Calculated properties

At the ωB97M-V/SMD//B3LYP-D4 level, the reaction of the SiGe model cluster GeH₃-SiH₃ with HF₂⁻ and NH₄⁺ in water that breaks the Ge–Si bond (3 further explicit waters, etchant at 1 mol/L, its parts already together, direct path with no adduct) (remark: this method missed its lab check; the change with temperature is unreliable; ωB97M-V's barriers for Ge and SiGe are far above those from measured etch rates) shows a Gibbs free energy of activation ΔG‡ at 80 °C for the greatest climb from the reactants or any previously reached minimum of 169.5 kJ mol⁻¹ and a log10 of the Eyring rate constant per bond (s⁻¹) at 80 °C and 1 M preassociated etchant of -12.2.
According to r2SCAN+rVV10, the reaction Si-O + H2 → Si-H + H-O of one molecule with one Si-O bond in regular-density glassy SiO₂ (structure created by bond switching) (at one 1.64 Å bond picked for a low product, with the attacked Si bonded to 4 O, and the leaving O to 2 Si at an angle of 143° to the bond) (remark: barely checked against measurements; the glass is a bond-switching model; probably about 0.2 eV too low, to judge by coupled cluster on molecules) has a TS energy (relative to the isolated molecule and bare glass) of 2.08 eV and a transition-state energy above the molecule's lowest state beside the bond of 2.20 eV.
At the r2SCAN ΔSCF on r2SCAN+rVV10 geometries level, an F atom (bonded to Hf of the surface) of intact adsorbed ClF3 on fluorinated monoclinic HfO₂(-111) surface (18.3 F/nm²) (coverage 0.76 per nm²) (remark: its lab check passed, but had no case like this; the surface is metastable, as it has a lower form; partly dissociated, with a bond stretched by over 18%; a bond of the surface opens) shows a binding energy Eb of the fluorine 1s level with respect to the vacuum level of the surface without adsorbates (calibrated to one measured line) of 691.65 eV.
According to ωB97M-V/SMD//B3LYP-D4, OH⁻ attack on a ZrF₃-OZr(OH)₃ cluster representing ZrO₂ with Zr–O bond rupture in aqueous medium (3 further explicit waters, etchant at 1 mol/L, hydrolysis) (remark: this method missed its lab check; the metal has fewer neighbors than in many solids, so may react far more easily than its film; the metal may hold too few waters; ωB97M-V's barriers on metals are below measured ones; forms with a further bridge, which can be much lower, were left out) has a gas-phase electronic contribution to the activation free energy at 25 °C of 57.5 kJ mol⁻¹, an implicit solvation contribution to the free energy barrier at 25 °C of -1.5 kJ mol⁻¹ and a ZPE correction to the activation free energy at 25 °C of 2.8 kJ mol⁻¹.
At the DD-PBE0 on HSE06 geometries level, the (Ta_Hf–Y_Zr) defect complex in hafnium zirconate (HfZrO₄) (Pc) (polar orthorhombic phase, Hf and Zr in alternate (001) planes, charge +1, spin 1/2, about C1 symmetry) (remark: a lower, rearranged state exists) shows a total hafnium spin population of -0.03 electrons, a total oxygen spin population of 1.04 electrons, a total tantalum spin population of 0.00 electrons, a total yttrium spin population of 0.00 electrons and a total zirconium spin population of -0.01 electrons.
At the r2SCAN+rVV10 on rescaled rev-vdW-DF2 geometries level, an adatom of phosphorus on the (111)-oriented platinum surface (2.1 P atoms/nm², most stable site) (remark: the same calculation in rev-vdW-DF2 missed its lab check on pure metals) shows an energy change on dissociating gaseous PH₃ into one P adatom and 3/2 H₂(g) (negative if energy is released) of -2.49 eV.
According to HISS, an O vacancy near the interface of SiO2 on Si(001) (0.1 Å into the Si from interface 1, total charge 0, reaction: Si-Si + HCl → Si-Cl + H-Si) (remark: one path at one site in one model; not checked against measurements) has a forward energy barrier of 1.32 eV, a backward barrier of 1.06 eV and an energy of the final state relative to the initial state of 0.25 eV.
At the HSE06+rVV10 on r2SCAN+rVV10 geometries level, a lone chromium (Cr) atom on free-standing pristine graphene, lattice stretched 2% in both in-plane directions (remark: not checked against measurements; assumes that the spin changes freely) shows an Eb for penetration through the sheet, from the landing site of 8.33 eV.
At the HSE06 on r2SCAN geometries level, GaN (P63mc) with In on 2.78% of the Ga sites (1.2×10²¹ cm⁻³) (periodic array of neutral dopants, at the undoped r2SCAN lattice, no spin-orbit coupling) (remark: not checked against measurements) shows a free carriers per dopant in the host bands of 0.00, a calculated undoped host band gap of 3.199 eV and a calculated lowest unoccupied minus highest occupied band energy in the doped supercell over the k-point set of 3.144 eV.
According to PBE0-D3(BJ)//ωB97X-D3(BJ), the product complex of the gas-phase abstraction Mo((CH3)3CN)2Cl2 + H → Mo((CH3)3CN)2Cl + HCl (doublet) (remark: not checked against measurements) has a H(298 K) − ΣH(free reactants, 298 K) of -47.9 kJ mol⁻¹.
According to PBEsol on HSE06 geometries, the (Zr_In–V_In) defect complex in cubic indium sesquioxide (charge -1, spin 1/2, on the In site with 6 O at a mean 2.18 Å and the In site with 6 O at a mean 2.19 Å, about C1 symmetry, nucleus: In with 6 O at 2.10 to 2.27 Å, 2.22 Å from the atom with the most spin) (remark: this charge is never the stable one; the sign means little, as η is near 1) has an indium-115 quadrupole coupling constant eQV_zz/h of 154 MHz.
At the r2SCAN level, cubic aluminium phosphide (AlP) (F-43m) (in shear on (111) along [1-10], other stresses relaxed) shows a change in volume when sheared to 21% strain of -1.7 %, a change in volume when sheared to 24.5% strain of -2.4 %, a change in volume when sheared to 28% strain of -3.3 %, a change in volume when sheared to 31.5% strain of -4.2 %, a change in volume when sheared to 35% strain of -5.4 % and a change in volume when sheared to 38.5% strain of -6.8 %.